First-principles data

| compound | space group | system | functional | result |
|---|---|---|---|---|
| YInSc2Al2N6 | Cm | +4.5% shear strain between [001] and [010] | r²SCAN | lowest optical phonon at the zone centre (negative if imaginary) 132.2 cm⁻¹; mean electronic relative permittivity 7.564; long-wavelength refractive index (mean over directions) 2.750 |
| SrMgAg₂In₂ | P3̄m1 | shear strain of +4.5% between the [11̄00] and [0001] directions | PET-MAD-S 1.6 (machine-learned potential) | lowest optical phonon at the zone centre (negative if imaginary) 44.72 cm⁻¹ |